We ran GGA-PBE on the (100) ZrGa2-type Al<sub>2</sub>Ti surface (7.9 Å thick layer) and found that its density of electronic states g(E) within roughly 0.2 eV on either side of the Fermi level is 0.777 states/eV per atom.
We ran GGA-PBE on Ti<sub>3</sub>CN<sub>2</sub> (space group Immm) and found that its density of electronic states g(E) within roughly 0.2 eV on either side of the Fermi level is 0.353 states/eV per atom.
When the (11-20) TiS surface (space group P-6m2) (11.3 Å thick layer) is calculated with r²SCAN, the density of electronic states g(E) within roughly 0.2 eV on either side of the Fermi level is 0.560 states/eV per atom.
We ran DFT-LDA on bcc Nb and found that its density of electronic states g(E) within roughly 0.2 eV on either side of the Fermi level is 1.535 states/eV per atom and its Fermi velocity averaged over the Fermi surface is 5.549 10⁵ m/s.
When a sheet of TaAsBr (space group R3m) (3 layers) is calculated with PBE+D3(BJ), the density of electronic states g(E) within roughly 0.2 eV on either side of the Fermi level is 0.988 states/eV per atom.
When the (001) IrRu surface (space group Pmmn) (9.5 Å thick layer) is calculated with rev-vdW-DF2, the density of electronic states g(E) within roughly 0.2 eV on either side of the Fermi level is 1.409 states/eV per atom.
When a (110)-cut slab of Sn (~10 Å thick, outermost Sn replaced by In) is calculated with GGA-PBEsol (remark: doubtful), the density of electronic states g(E) within roughly 0.2 eV on either side of the Fermi level is 0.443 states/eV per atom.
We ran GGA-PBEsol on Pt<sub>3</sub>Cd (space group Pm-3m) and found that its density of electronic states g(E) within roughly 0.2 eV on either side of the Fermi level is 0.904 states/eV per atom and its Fermi velocity averaged over the Fermi surface is 4.376 10⁵ m/s.
When a (110) film of NiAl (about 8 Å thick) is calculated with vdW-DF, the density of electronic states g(E) within roughly 0.2 eV on either side of the Fermi level is 0.520 states/eV per atom.
We ran r²SCAN on a 2D sheet of VMoS<sub>4</sub> (space group Pmma) (N = 2 layers) and found that its density of electronic states g(E) within roughly 0.2 eV on either side of the Fermi level is 0.495 states/eV per atom.
We ran GGA-PBEsol on the (110) B2 AuLu surface (7.4 Å thick layer) (remark: doubtful) and found that its density of electronic states g(E) within roughly 0.2 eV on either side of the Fermi level is 0.706 states/eV per atom.
When a (110)-cut slab of TaC (~10 Å thick, outermost Ta replaced by V) is calculated with GGA-PBE, the density of electronic states g(E) within roughly 0.2 eV on either side of the Fermi level is 0.444 states/eV per atom.
We ran GGA-PBEsol on the (10-10) surface of CoAl (space group R-3m) (5.5 Å film) and found that its density of electronic states g(E) within roughly 0.2 eV on either side of the Fermi level is 0.907 states/eV per atom, its spin polarisation in the vicinity of the Fermi level is -33.03 % and its largest on-site spin moment is 1.380 μ_B.
When the (10-11) Ru<sub>2</sub>Rh surface (space group P-3m1) (11.0 Å thick layer) is calculated with GGA-PBEsol, the density of electronic states g(E) within roughly 0.2 eV on either side of the Fermi level is 1.321 states/eV per atom.
We ran r²SCAN on the (11-20) PtCoSi<sub>4</sub> surface (space group R-3m) (3.9 Å thick layer) and found that its density of electronic states g(E) within roughly 0.2 eV on either side of the Fermi level is 0.387 states/eV per atom.
We ran r²SCAN on the (010) IrTiSi<sub>2</sub> surface (space group Pmc2<sub>1</sub>) (4.7 Å thick layer) and found that its density of electronic states g(E) within roughly 0.2 eV on either side of the Fermi level is 0.621 states/eV per atom.